DFT results

NiCo2SiGe (P-6m2) (+1.5% biaxial strain in the (0001) plane) was studied in SevenNet-l3i5 (machine-learned potential), where its elastic strain energy equals 4.981 meV/atom and its mean in-plane stress (negative in compression) equals 4.247 GPa.

Within PBE+D3(BJ), trigonal W4S5Te3 (P3m1, no. 156) (uniaxial [1-100] strain of -1%) is found to have an elastic strain energy of 1.013 meV/atom and an axial stress under uniaxial loading (tensile positive) of -1.829 GPa.

HfCoNiSi2 (I-4m2) (-1% uniaxial strain along [110]) was studied in PET-OMat-S (machine-learned potential), where its elastic strain energy equals 0.914 meV/atom and its axial stress under uniaxial loading (tensile positive) equals -2.284 GPa.

monoclinic CoAsP (P2_1, no. 4) (biaxially strained by -3.6% in the (001) plane, cell otherwise fixed) was studied in PET-OMat-S (machine-learned potential), where its elastic strain energy equals 49.53 meV/atom and its mean in-plane stress (negative in compression) equals -16.68 GPa.

Within GFN1-xTB (tight binding), CoNi2Si6 (Immm) (-1.5% biaxial strain in the (001) plane) is found to have an elastic strain energy of 2.824 meV/atom and a mean in-plane stress (negative in compression) of -2.330 GPa.

Within GFN1-xTB (tight binding), GeSi5N8 (Pm) (-0.5% biaxial strain in the (010) plane) is found to have an elastic strain energy of 0.697 meV/atom and a mean in-plane stress (negative in compression) of -1.941 GPa.

Within EAM (force field), 4H hexagonal Ag (applied [1-100]–[0001] shear of +4.5%) is found to have an elastic strain energy of 2.506 meV/atom and a shear stress σs of 1.021 GPa.

rhombohedral GaAlO3 (R3c, no. 161) (under biaxial strain of -0.8% in the (0001) plane) was studied in MACE-MPA-0 (machine-learned potential), where its elastic strain energy equals 1.868 meV/atom and its mean in-plane stress (negative in compression) equals -4.061 GPa.